formula	case	functional	remark	result
2H-MoSe2 (P63/mmc) with Te on 2.08% of the Se sites (6.7×10²⁰ cm⁻³)	bulk layered crystal, periodic array of neutral dopants, at the undoped r2SCAN+rVV10 lattice	r²SCAN+rVV10	not checked against measurements	average relative lattice constant change expected on relaxing the supercell 0.199 %; c-axis strain ε_c for an unconstrained cell 0.332 %; relative change in lattice parameter perpendicular to c at zero stress 0.132 %; dopant lattice expansion coefficient β = (Δa/a)/N 2.96 Å^3; calculated lattice-strain contribution to the doping-induced band gap change 0.014 eV
Zn2SnO4 (P4122) with Ce on 6.25% of the Sn sites (7.7×10²⁰ cm⁻³)	periodic array of neutral dopants, at the undoped r2SCAN lattice	r2SCAN	not checked against measurements	average relative lattice constant change expected on relaxing the supercell 0.203 %; c-axis strain ε_c for an unconstrained cell 0.226 %; relative change in lattice parameter perpendicular to c at zero stress 0.192 %; dopant lattice expansion coefficient β = (Δa/a)/N 2.63 Å^3; calculated lattice-strain contribution to the doping-induced band gap change -0.026 eV
diamond (Fd-3m) with Te on 1.56% of the C sites (2.8×10²¹ cm⁻³)	periodic array of neutral dopants, at the undoped r2SCAN lattice, site symmetry 3m	r2SCAN	another form is close in energy, and other methods may prefer it	average relative lattice constant change expected on relaxing the supercell 1.795 %; dopant lattice expansion coefficient β = (Δa/a)/N 6.48 Å^3
BAs (F-43m) with Si on 3.12% of the As sites (1.1×10²¹ cm⁻³)	periodic array of neutral dopants, at the undoped r2SCAN lattice	r2SCAN	not checked against measurements	average relative lattice constant change expected on relaxing the supercell -0.082 %; dopant lattice expansion coefficient β = (Δa/a)/N -0.72 Å^3; calculated lattice-strain contribution to the doping-induced band gap change -0.003 eV
In2O3 (Ia-3) with S on 4.17% of the O sites (1.9×10²¹ cm⁻³)	periodic array of neutral dopants, at the undoped r2SCAN lattice	r2SCAN	not checked against measurements	average relative lattice constant change expected on relaxing the supercell 0.907 %; dopant lattice expansion coefficient β = (Δa/a)/N 4.75 Å^3; calculated lattice-strain contribution to the doping-induced band gap change -0.154 eV
Y-doped InGaZnO4 (R3m, 11.1% of Zn sites substituted, 1.4×10²¹ cm⁻³)	Ga and Zn ordered into distinct layers, neutral dopants in a periodic supercell, r2SCAN lattice constants of the pristine crystal	r2SCAN	not checked against measurements	average relative lattice constant change expected on relaxing the supercell 0.646 %; c-axis strain ε_c for an unconstrained cell 1.069 %; relative change in lattice parameter perpendicular to c at zero stress 0.434 %; dopant lattice expansion coefficient β = (Δa/a)/N 4.74 Å^3; calculated lattice-strain contribution to the doping-induced band gap change -0.085 eV
InSb (F-43m) with Ge on 1.56% of the In sites (2.3×10²⁰ cm⁻³)	periodic array of neutral dopants, at the undoped r2SCAN+rVV10 lattice	r2SCAN	not checked against measurements	average relative lattice constant change expected on relaxing the supercell -0.019 %; dopant lattice expansion coefficient β = (Δa/a)/N -0.83 Å^3; calculated lattice-strain contribution to the doping-induced band gap change 0.003 eV